Simulation summary

formula	system	functional	remark	result
an O vacancy with added N near the interface of amorphous HfO2 on amorphous InGa3Zn2O8	1.0 Å into the amorphous HfO2 from interface 1	TASK	one site in one model; shallow levels aren't counted; the defect moves or rebonds away from this site; includes a wider rearrangement of the stack; a more oxidized form may be more stable	preferred charge state for a Fermi level at the valence band top of amorphous InGa<sub>3</sub>Zn<sub>2</sub>O<sub>8</sub> 5 e
N-on-O substitutional defect near the amorphous Al<sub>2</sub>O<sub>3</sub>/amorphous InGa<sub>3</sub>Zn<sub>2</sub>O<sub>8</sub> heterointerface	0.7 Å from interface 1 in a-Al<sub>2</sub>O<sub>3</sub>, coordinated by 3 Al	TASK	one site in one model; shallow levels aren't counted; includes a wider rearrangement of the stack; a more oxidized form may be more stable; a charge that is stable in HSE06 wasn't tried in r2SCAN	preferred charge state for a Fermi level at the valence band top of amorphous InGa<sub>3</sub>Zn<sub>2</sub>O<sub>8</sub> 5 e; defect charge state with the Fermi level at the conduction band edge of amorphous InGa<sub>3</sub>Zn<sub>2</sub>O<sub>8</sub> -1 e